| Compound | Symmetry | Theory | Poisson's ratio (Hill) |
|---|---|---|---|
| cubic HgF2 | Fm-3m, cubic | DFT-PBE | 0.449 |
| B2 AgZn | - | MACE-MPA-0 (machine-learned potential) | 0.394 |